Computed values

At the PBE+D3(BJ) level, AlGa2PAs2 (space group P3m1, No. 156) shows an effective mass of electrons of 0.08 m0.